- Ca4Ag3F12 (No. 204): r2SCAN meta-GGA nearest-neighbour Ca–F distance 2.25 Å, nearest-neighbour Ag–F distance 2.26 Å
- BaRhZn3 (No. 221): r2SCAN meta-GGA formation energy from the elements -0.38 eV atom⁻¹
- Am2O2S (P-3m1): HSE06 hybrid DFT computed energy gap 1.59 eV
- NbVO4 (Cmm2): r2SCAN+U band gap pressure coefficient -38.2 meV/GPa, computed volume deformation potential of the band gap a_V 7.55 eV, normalized volume derivative of the magnetic moment, (V/M)(dM/dV) 0.24, K 198 GPa